Computed values

| Formula | Symmetry | System | Method | Result |
|---|---|---|---|---|
| HfZnGa2 | C2/m | - | N12 | average volume per atom 15.9 Å³/atom |
| Al4N3P | Cm | [010], [100] shear strain component = +2.25% | HSE06 | frequency of the lowest Γ-point optical mode (negative values denote imaginary frequencies) 155.9 1/cm |
| PdGeTe | F-43m | - | HSE06 | compression modulus 90 GPa |
| B3N2P | I-4m2 | - | vdW-DF3-opt1 | C33 558.6 GPa; C44 288.8 GPa; Poisson's ratio (Voigt–Reuss–Hill average) 0.142; Vickers hardness (empirical model) 37.85 GPa; isotropic aggregate VP 13.51 km s⁻¹; polycrystalline transverse sound velocity 8.725 km s⁻¹ |